Calculated properties

formula & symmetry & system & method & volume [Å³/atom] \\
\hline
NbNiCuAl & F$\bar{4}$3m, #216 & - & r2SCAN-L & 13.6 \\
LuO$_{3}$ & Cmcm, #63 & +1% biaxial strain in the (001) plane & r2SCAN meta-GGA & 11.4 \\